DFT results

* Al1 Cu1 La1 in P-62m: r2SCAN bulk modulus 62 GPa
* Al12 Pt7 Sc2 in P-6: r2SCAN width of hyperbolic range 0.00 eV, mean interband ε2 from 800 to 2500 nm 53
* TaNiPd in Cmcm: r2SCAN states at Fermi level with spin-orbit coupling 0.61 per eV per atom
* La2 Te1 Zn1 in Cmcm: r2SCAN+rVV10 electrons per atom (filled shells, La 5d) 2.3, band centre from the Fermi level (filled shells, La 5d) -1.92 eV, electrons per atom (filled shells, La 4f) 0.1, band centre from the Fermi level (filled shells, La 4f) -1.66 eV, electrons per atom (filled shells, Zn 3d) 9.9, band centre from the Fermi level (filled shells, Zn 3d) -6.98 eV
* Ca1 O20 P7 Y1 in C2/c: r2SCAN distance to the next valence band 0.00 eV
* Cu2 Pd1 Ti2 Zn2 in R-3m: r2SCAN plasma frequency 3.15 eV, rms Fermi velocity 4.19 ×10⁵ m/s, resistivity times mean free path 21.8 ×10⁻¹⁶ Ω m², lowest plasma frequency 3.14 eV, highest plasma frequency 3.17 eV, resistivity times mean free path along best axis 21.1 ×10⁻¹⁶ Ω m²
* Ag2 Ba1 Se3 Si1 Te1 in P1: r2SCAN+rVV10 electron effective mass 0.45 electron masses
* Th2OsInPb in P21/m: r2SCAN field gradient Vzz (In) -14.8 ×10²¹ V/m², field gradient's asymmetry (In) 0.01, quadrupole coupling size (In) 275 MHz, highest NQR line (In) 45.9 MHz, field gradient Vzz (Pb) -47.1 ×10²¹ V/m², field gradient's asymmetry (Pb) 0.88
* Mg1 N1 Zr6 in P-1: r2SCAN quadrupole coupling size (N) 0.484 MHz, highest NQR line (N) 0.468 MHz
* Au1 Si1 Sr2 in Amm2: r2SCAN mean interband ε2 from 800 to 2500 nm 15
* Ga1 Nb1 O8 Sr4 in P2_1/c: r2SCAN with spin–orbit coupling valence spin splitting 0.00 meV, valence spin splitting coefficient α 0.00 eV Å, conduction spin splitting 0.00 meV, conduction spin splitting coefficient α 0.00 eV Å
* GdAgO2 in P63/mmc: r2SCAN energy above hull 4 meV/atom, cohesive energy 5.52 eV/atom, density 7.16 g/cm³
* La1 Ni1 Rh1 in P-6m2: r2SCAN wavelength (dip in reflectance) 480 nm, reflectance (dip in reflectance) 55 %
* Au2 Ba3 Rh1 in Pnma: r2SCAN mean Bader charge (Ba) 1.16 e, mean Bader charge (Rh) -0.98 e, mean Bader charge (Au) -1.25 e
* Cs1 Cu1 Pa1 S4 in P2_1/m: r2SCAN+rVV10 colour CIELAB (L*) 67, colour CIELAB (a*) -6, colour CIELAB (b*) 13, colour CIELAB (C*) 14
* Ge2 Sc3 in R-3: r2SCAN bulk modulus 80 GPa